{"formula": "a-Al2O3 with OH (reconstructed), OH → F at 5.4 nm⁻²", "case": "recoil ejection of AlF from the surface, whole AlF group kicked away from the surface along its normal, ligands shared with neighbours included, 3 Al-O and 1 F-Al surface bonds, Al 2.24 Å below the topmost atom, 1.11 nm² slab cell at 0 K", "xc": "DFT-r2SCAN", "remark": "a learned potential made the glass", "pre-recoil average Bader net charge of the oxygen atoms bonded to it [e]": -1.65}